Föppl-structure Li2O2 | BSE on r2SCAN | linear dichroism of the O K edge 16.97 Mb | depth of the O K edge's first peak under the conduction band by the Bethe-Salpeter equation 5.1 eV